First-principles data

* tetragonal NaLiMgGeSe4 (space group No. 82): HSE06 calculated band gap 2.97 eV
* CoAl6Ge2 (space group P-62m): r2SCAN net magnetic moment 0.00 μB per atom